Simulation summary

Task: estimate the PBEsol result for MnCoAl₂ (110) [P4/mmm] (7.9 Å thin film).
Answer: net spin moment 0.69 Bohr magnetons per atom

Task: estimate the PBEsol result for ordered PbS₀.₅Se₀.₂₅Te₀.₂₅ (100) [C2/m] (7.0 Å thin film).
Answer: surface energy per unit area 0.62 J m⁻²

Task: estimate the rev-vdW-DF2 result for WMoPt2 [Pmm2].
Answer: electronic DOS in a window of about ±0.4 eV centered on the Fermi energy 0.654 states/eV per atom, VRH shear modulus G 153.8 GPa, aggregate Young's modulus Y (VRH) 393.8 GPa and Poisson's ratio (Voigt–Reuss–Hill average) 0.281

Q: What does PBEsol give for RuIr₂NiSi₈ [Cmmm]?
A: The ΔH_f is -0.48 eV atom⁻¹.

Q: What does PET-OMAD-S (machine-learned potential) give for PtCoO₂ delafossite (11-20) (4.2 Å thin film)?
A: The surface energy per unit area is 1.91 J m⁻².

Q: What does LDA give for Ba₂S₃ (110) [I4₁md] (8.3 Å thin film) (remark: doubtful: it includes the strain energy of another functional's geometry)?
A: The surface energy per unit area is 0.48 J m⁻².

Task: estimate the TPSS result for a neutral In vacancy in calcite-type InBO₃ (40-atom supercell, referenced to the pure elements) (remark: doubtful: it includes the strain energy of another functional's geometry).
Answer: defect formation energy 9.49 eV

Q: What does PBE give for a neutral Bi vacancy in KBi2 [Fd-3m] (24-atom cell) (remark: doubtful: the k-mesh, or the interpolation on it, may be too coarse)?
A: The electronic DOS in a window of about ±0.4 eV centered on the Fermi energy is 0.317 states/eV per atom.

Task: estimate the r2SCAN result for a neutral Te-on-Ge antisite (site 4 of 4) in ordered GeS₀.₂₅Te₀.₇₅ [Pm] (32-atom simulation cell) (remark: doubtful: the result may have an error that comes from the set-up or the analysis).
Answer: average outward relaxation of the first-neighbor shell around the defect 0.588 Å

Q: What does PBE+rVV10L give for a (10-11) slab of In (thickness of about 12 Å, with substitution of the outermost In by Sb)?
A: The work function Φ is 4.58 eV.

Task: estimate the AM05 result for AlTaCSi (11-20) [R3m] (7.6 Å thin film).
Answer: electronic DOS in a window of about ±0.2 eV centered on the Fermi energy 0.205 states/eV per atom

Task: estimate the r2SCAN result for a neutral Cl vacancy in Na₃Cl₂Br [I4/mmm] (30-atom simulation cell).
Answer: net μ_spin per cell 1.001 μB and maximum atom-resolved spin moment 0.015 μB

Q: What does PET-OMAD-S (machine-learned potential) give for Cd₃SSe₂ (100) [I-4m2] (8.6 Å thin film)?
A: The surface energy per unit area is 0.35 J m⁻².

Q: What does PBEsol give for ferroelectric orthorhombic HfO₂ (100) (10.4 Å thin film)?
A: The EA is 3.00 eV.
In experiments on HfO2 (phase not stated), the electron affinity is 2.5 eV.

Task: estimate the LDA+U result for a neutral Ti vacancy (site 1 of 3) in Ti₃VO₈ [Pm] (24-atom simulation cell).
Answer: net μ_spin per cell 2 μB and maximum atom-resolved spin moment 0.558 μB

Q: What does PBEsol give for a (110) film of InTe (about 13 Å thick, with Ga for the outermost In)?
A: The electronic DOS in a window of about ±0.2 eV centered on the Fermi energy is 0.461 states/eV per atom.

Task: estimate the SevenNet-0 (machine-learned potential) result for a neutral Ta vacancy in rock-salt TaC (32-atom host supercell, C-rich regime).
Answer: defect formation energy 1.79 eV

Q: What does AM05 give for PtAgCu₃ (11-20) [R3m] (6.8 Å thin film) (remark: doubtful: it includes the strain energy of another functional's geometry)?
A: The surface energy per unit area is 1.92 J m⁻².

Q: What does LDA give for a Se dopant on a Cl site (next to 2 Zn) in ordered Mg₀.₅Zn₀.₅Cl₂ [P-4m2] (dopant: Se, 6.25%)?
A: The net μ_spin per cell is 1 μB and the maximum atom-resolved spin moment is 0.817 μB.

Q: What does r2SCAN+D3(BJ)-ATM give for an Er dopant on a Ti site in TiSi₂O₆ [C2] (1 out of 4) (remark: doubtful: it includes the strain energy of another functional's geometry)?
A: The substitutional energy is 1.86 eV.

Task: estimate the PBEsol result for MnP-type NiGe (100) (10.7 Å thin film).
Answer: electronic DOS in a window of about ±0.2 eV centered on the Fermi energy 0.442 states/eV per atom

Task: estimate the PBE result for a neutral N interstitial defect in simple cubic Ge [Pm-3m] (32-atom simulation cell).
Answer: largest displacement of a host atom 0.086 Å

Task: estimate the LDA result for ordered LiZnP₀.₅As₀.₅ (11-20) [R3m] (6.2 Å thin film).
Answer: E_vac − E_VBM 4.40 eV

Task: estimate the PBE result for ordered W₀.₅Mo₀.₅O₃ [Pm] (remark: doubtful).
Answer: directional harmonic mean hole mass ⟨1/m_h*⟩⁻¹ 1.770 m0